DFT results

According to r²SCAN+rVV10, RbCuPtSe3 (space group P21/m) has an occupation n_4p per Se atom of 4.6 and a Se 4p-band center vs. E_F (occupied states) of -4.00 eV.
At the r²SCAN+rVV10 level, Sc2NBr2 (space group P-3m1) shows a distance between the nearest scandium and nitrogen atoms of 2.30 Å and a distance between the nearest scandium and bromine atoms of 2.70 Å.
At the hybrid DFT (HSE06) level, CsRbCuBr4 (space group P21/m) shows a size of the largest magnetic moment inside any copper atomic sphere of 0.60 μ_B.
According to r²SCAN+rVV10, C13H13FO4S (space group P-1) has a m_e* of 5.80 m_e.
At the DFT (r2SCAN) level, La2Pd4Zn3Sn (space group P-4m2) shows an imaginary part of the interband dielectric function at 3 eV of 8.7 and an imaginary part of the interband dielectric function at 5 eV of 5.1.
At the DFT (r2SCAN) level, CoAl5 (space group Pmma) shows a Bader volume averaged over Co sites of 31.5 Å3 and a Bader volume averaged over Al sites of 12.1 Å3.
According to r²SCAN+rVV10, Rb3K3Te4Se2 (space group P-62m) has an average volume per atom of 41.4 Å³/atom.
According to DFT (r2SCAN), PtCu2Au (space group Fm-3m) has an ε_1 at 633 nm of -9.6 and a dielectric loss factor ε″ at 633 nm wavelength of 15.